With DFT-LDA, we obtain for Mn substituting for Mo in Mo3Al2C in P4132 (1 in 12) a near-Fermi-level density of states (DOS, window half-width ≈ 0.4 eV) of 0.644 states/eV per atom, a spin polarisation near the Fermi level of 1.05 %, a total spin moment per cell of 2.379 μ_B and a maximum atom-resolved spin moment of 2.008 μ_B. Calculations on a neutral missing Pd atom (V_Pd) (next to 2 Pd) in Sr₃Pd₃Si in P1̄ (28-atom simulation cell) with HSE06 hybrid DFT yield a near-Fermi-level density of states (DOS, window half-width ≈ 0.4 eV) of 0.411 states/eV per atom.